First-principles data

K₄AuI₂Cl (P1̄) by HSE06 -> computed smallest direct gap 3.577 eV
C₁₄H₁₈Au₂Cl₄N₂ (C2/m), +1.5% equibiaxial strain in (001), other strain components zero by HSE06+D3 -> computed smallest direct gap 2.823 eV, energy relative to the unstrained cell 0.149 meV/atom, mean in-plane stress, positive in tension 0.380 GPa
SrPb₄Se₄S (Immm) by HSE06 -> computed smallest direct gap 1.410 eV
C8H8N4O2 (P21/c), at 1 GPa by rVV10 -> computed smallest direct gap 4.182 eV